Calculated properties

[HSE06 on r2SCAN geometries] amorphous In2O3, O atom (bonded to 4 In at 2.08 to 2.40 Å), pristine, quenched model 4 (remark: such values missed their lab check; a learned potential made the glass): C_Q (e²qQ/h) of ¹⁷O = -1.40 MHz
[PBE0-D3(BJ)//ωB97X-D3(BJ)] EI fragmentation HCl + e⁻ → H⁺ + Cl + 2e⁻ in the gas phase (remark: not checked against measurements): thermodynamic threshold energy at 0 K = 17.94 eV
[DFT-r2SCAN] Al:HfO2 in the antipolar Pbca phase, 6.25 cation% Al, with compensating V_O on 1.56% of O sites, coherent with the (111) plane of the polar phase at -2% biaxial strain, in its own most stable orientation, one SQS supercell (Hf30Al2O63) (remark: not checked against measurements; the polar phase is strongly distorted): total energy relative to the ferroelectric orthorhombic (Pca2_1) film = 4.4 meV per formula unit
[DFT (LDA)] gallium-doped wurtzite AlN (83.3% of cation sites), relaxed lattice parameters and positions (zero stress), one Ga40Al8N48 SQS, no configurational averaging: c-axis longitudinal acoustic velocity with piezoelectric stiffening = 8.46 km s⁻¹
[transition-state theory on ωB97M-V//r2SCAN+rVV10] amorphous Si3N4 with 4.3×10¹⁴ cm⁻² NH2 and 4.3×10¹⁴ cm⁻² NH, reaction N-H* + Mo(NtBu)2(NMe2)2 → N-Mo(NtBu)(NHtBu)(NMe2)2* (Mo(NtBu)2(NMe2)2 = bis(tert-butylimido)bis(dimethylamido)molybdenum), at a gas pressure of 10 Pa, in a 2.33 nm² simulation cell (remark: r2SCAN+rVV10 missed its lab check on sticking probabilities; a lower path may exist; its edge-sharing tetrahedra may be unusually reactive; one patch of a glass that a learned potential made; the product can fall back, so it assumes a further step that takes 1 s; the slab has a lower form; with estimated vibrations): log10(r_net / s⁻¹) per site at 150 °C, competing reactions neglected = -11.2, log10(r_net / s⁻¹) per site at 250 °C, competing reactions neglected = -11.7, log10(r_net / s⁻¹) per site at 350 °C, competing reactions neglected = -12.7, log10(r_net / s⁻¹) per site at 450 °C, competing reactions neglected = -13.5
[PBE0-D3(BJ)//ωB97X-D3(BJ)] gas-phase dissociative ionization e⁻ + GeF4(thf) → GeF4⁺ + THF + 2 e⁻, thf: tetrahydrofuran (remark: not checked against measurements): thermodynamic threshold energy at 0 K = 15.06 eV
[r2SCAN + Boltzmann transport with a constant mean free path] P1 Ru1 Ti1 (space group P-62m), r2SCAN-relaxed structure (remark: this method missed its lab check; so anisotropic that a polycrystal's value can lie far from the mean): Hall carrier density at 295 K from the absolute value of the average Hall coefficient = 1.58 ×10²² cm⁻³, Hall mobility per nanometre of carrier mean free path (T = 295 K) = 2.67 cm²/(V s)
[DD-PBE0 on HSE06 geometries] Ga1 In1 O4 Zn1 (space group P2/m), substitutional F on the O site complexed with substitutional N on the O site, Ga and Zn ordered in rows, charge +1, spin 1/2, on the O site with 2 Ga and 2 Zn at a mean 2.03 Å and the O site with 3 In and 1 Zn at a mean 2.12 Å, about Cs symmetry, nucleus: N with 2 Ga at 1.92 Å and 1 Zn at 1.95 Å, part of the defect and with the most spin: ¹⁴N isotropic hyperfine coupling constant = 31.3 MHz, dipolar hyperfine coupling T of ¹⁴N (A∥ = A_iso + 2T) = 39.7 MHz, CQ(¹⁴N) = 4.53 MHz, Voronoi spin population of the atom = 0.858 electrons
[r2SCAN+rVV10] single Mn adatom on θ-TaN(0001), with a full layer of NH in the places of the next N (remark: this method missed its lab check on barriers; the program warned about an electronic state; the slab's magnetism may be an artefact; an idealized termination): activation energy for adatom hopping along the easiest direction = 0.658 eV
[r2SCAN+rVV10] vacuum-separated Hf0.5Zr0.5O2 (110) slab containing 8 cation layers and constructed from the monoclinic structure (space group P21/c), alternating Hf and Zr planes, 1 O per surface per 38 Å² cell replaced by 2 F each (remark: not checked against measurements): layer-resolved ECoN, cation layer 1 from the higher-E_vac surface = 5.8, layer-resolved ECoN, cation layer 2 from the higher-E_vac surface = 6.7, layer-resolved ECoN, cation layer 3 from the higher-E_vac surface = 6.7, layer-resolved ECoN, cation layer 4 from the higher-E_vac surface = 6.7, layer-resolved ECoN, cation layer 5 from the higher-E_vac surface = 6.7, layer-resolved ECoN, cation layer 6 from the higher-E_vac surface = 6.7
[DFT-HSE06] oxygen vacancy (V_O) in amorphous indium gallium zinc oxide with In:Ga:Zn = 1:4:1, 174-atom model no. 7, EF = E_CBM, chemical potential from ½O2 (remark: a learned potential made the glass; not checked against measurements): formation energy of the most stable site plus percolation barrier for migration, charge +2 = 4.61 eV
[r2SCAN+rVV10] otherwise H-covered 4H-SiC(11-20), reaction H2O(g) → OH* + H* (dissociative adsorption; OH goes to the Si atom and H to the C atom) at two bonded surface atoms (bare Si and bare C), 1.07 nm² cell (remark: this method missed its lab check on barriers): Ea (relative to the adsorbed state) = 0.14 eV, transition-state energy relative to the separated reactants = -0.95 eV, barrier for the reverse reaction = 3.07 eV
[r2SCAN+rVV10//rev-vdW-DF2] O(ads) on Mo(110) with an existing (CH3)3CN coverage of 1.7 nm⁻², surface cell area 1.75 nm² (remark: the same calculation in rev-vdW-DF2 missed its lab check on clean surfaces; the clean surface's cell may differ in width): coverage-induced change in adsorption energy from the clean surface (positive if weaker) = -0.10 eV
[RPBE on rescaled r2SCAN geometries] Cu (space group Fm-3m), Ru-C pair (Ru on Cu's site and interstitial C), 108-site supercell, pair separation 1.84 Å, 4 common host neighbors, C coordinated by 5 Cu (remark: not checked against measurements): E_bind (> 0 attractive, < 0 repulsive) = 1.059 eV
[r2SCAN+rVV10] α-cristobalite SiO2(101) with 4.9 single silanols per nm², band of the symmetric In-C stretch of CH3 bonded to In (one mode per cell) at the reacting site after the step O-H* + InMe3 → O-InMe2* + CH4, 1.6 nm² cell (remark: the product may have lower forms): mean length of the bonds involved in the stretch = 2.139 Å, Cartesian harmonic force constant k coupling the two atoms along their bond = 10.4 eV/Å²
[r2SCAN+rVV10//rev-vdW-DF2] reaction Pt(cod)* → Pt* + cod* on Si-terminated PtSi(011) (axes b < a < c), cod: 1,5-cyclooctadiene (remark: this method puts whole depositions too far uphill): reaction energy with each species adsorbed separately = 0.57 eV